DFT results

Task: estimate the r2SCAN+rVV10 shifted to the HSE06 gap result for PtSe2 [R-3m].
Answer: calculated absorption threshold measured from the band-gap energy 0.67 eV, direct-transition absorption onset at α = 10 × 10⁴ cm⁻¹ 1.56 eV, α_direct at λ = 589 nm 49 per μm and photovoltaic efficiency limit of a 0.5 μm film from direct optical transitions 6.9 %

Task: estimate the r2SCAN meta-GGA result for Fe4Zn [I4/m].
Answer: free-carrier plasma frequency 6.27 eV, RMS Fermi velocity 5.69 ×10⁵ m/s, ρ0λ product 9.52 ×10⁻¹⁶ Ω m², smallest intraband plasma frequency 6.24 eV, highest plasma frequency ωp in any direction 6.29 eV and ρλ along the most favorable axis 8.27 ×10⁻¹⁶ Ω m²

Task: estimate the r2SCAN meta-GGA result for LaYAu4 [P4/mmm].
Answer: L* 73, color coordinate a* 8, CIELAB b* -2 and C* 8

Task: estimate the r2SCAN meta-GGA result for Sb2Te2O7 [C2/m].
Answer: non-SOC r2SCAN band gap 2.80 eV